Computed values

compound & system & method & remark & Bader net atomic charge (NAC) of Cr [e] & total Bader charge on the ligands [e] & outward displacement of the Cr atom [Å] & shortest Cr–surface bond length [Å] & number of surface bonds retained by the Cr atom \\
\hline
CrF$_3$(01$\bar{1}$2), fivefold site & top Cr atom (originally bonded to 5 F) carrying 2 acac (the surface has 2 F fewer), 1.27 nm² slab cell & r2SCAN+rVV10 & a state may be metastable; crowded by its periodic images & 2.05 & -0.93 & 0.20 & 1.87 & 4 \\